Computed values

Y<sub>2</sub>SiO<sub>5</sub> (20-1) with a Sn (101) overlayer
functional: r2SCAN+rVV10
minimum interfacial distance: 2.10 Å
interface dipole potential step ΔV: 1.02 eV

amorphous Sc0.9Ta0.1O1.6 on 4H-SiC
functional: r²SCAN
remark: a learned potential made the glass
dielectric layer mass density: 4.16 g cm⁻³
optical permittivity of the dielectric: 4.10